Calculated properties

DFT-r2SCAN run on orthorhombic In5LaRh2 (Immm, #71) finished: elastic stiffness constant C44 = 27.0 GPa, elastic stiffness constant C55 = 27.8 GPa, elastic stiffness constant C66 = 45.0 GPa
DFT-r2SCAN run on cubic FeGaHfRh (F-43m, #216) finished: elastic stiffness constant C11 = 288 GPa, elastic stiffness constant C12 = 117 GPa, elastic stiffness constant C44 = 105 GPa